Calculated properties

According to hybrid DFT (HSE06), Y_La (7-fold site) in La₃AuS₆ (P-1) (1 out of 9) has a lattice parameter along the a axis of 4.541 Å, a lattice constant b of 6.827 Å, a unit-cell edge length c of 8.495 Å, an avg. dopant–NN distance (7 neighbors) of 2.844 Å and a lattice volume change on a per-atom basis of -1.355 %.